tetragonal Pb₃Sn₂SSe₄ [I4/mmm, No. 139], neutral Pb on the Sn site, vs. pure elements, 30 atoms/cell by DFT-r2SCAN (remark: doubtful: the cells may differ in a second way, such as a distortion that only some of them made, so their differences needn't come from the stated change) => formation energy -0.62 eV
monoclinic In₆P₄AsSb [C2, No. 5], neutral missing P atom (site 4 of 4), vs. pure elements, 36 atoms/cell by r2SCAN+D3(BJ)-ATM => formation energy 2.23 eV
orthorhombic Pb₂CdSe₂Te [Immm, No. 71], neutral missing Te atom, vs. pure elements, 30 atoms/cell by DFT-HSE06 (remark: doubtful: it includes the strain energy of another functional's geometry) => formation energy 2.21 eV
triclinic BaMnP₂O₇ [P1̄, No. 2], neutral P on the Mn site, vs. pure elements, 44 atoms/cell by DFT-HSE06 => formation energy 4.75 eV
monoclinic NbTi₅C₆ [P2/m, No. 10], neutral Nb on the Ti site (site 2 of 3), vs. pure elements, 24 atoms/cell by MACE-MPA-0 (machine-learned potential) => formation energy 0.52 eV
hexagonal CaPd₂Sn [P6₃/mmc, No. 194], neutral Ca interstitial, vs. pure elements, 32 atoms/cell by DFT-r2SCAN => formation energy 0.36 eV
rhombohedral ordered In₀.₇₅Ga₀.₂₅As [R3m, No. 160], neutral F in an interstitial position, vs. pure elements, 48 atoms/cell by DFT-r2SCAN => formation energy -2.35 eV
orthorhombic CrAsSe [Pca2₁, No. 29], neutral missing Cr atom, vs. pure elements, 24 atoms/cell by AM05 (remark: doubtful: it includes the strain energy of another functional's geometry) => formation energy 2.29 eV
hexagonal ScPt₂Zn₃ [P6/mmm, No. 191], neutral missing Sc atom, vs. pure elements, 36 atoms/cell by r2SCAN+SOC => formation energy 4.10 eV
hexagonal V₂RhC [P6₃/mmc, No. 194], neutral missing vanadium atom, vs. pure elements, 32 atoms/cell by r2SCAN+SOC (remark: doubtful: it includes the strain energy of another functional's geometry) => formation energy 3.82 eV
cubic TiRhCo₄ [F4̄3m, No. 216], neutral missing Rh atom, vs. pure elements, 24 atoms/cell by DFT-PBEsol (remark: doubtful) => formation energy 2.95 eV
tetragonal LaCo₂BP [I4mm, No. 107], neutral missing P atom, vs. pure elements, 25 atoms/cell by r2SCAN+rVV10 => formation energy 3.89 eV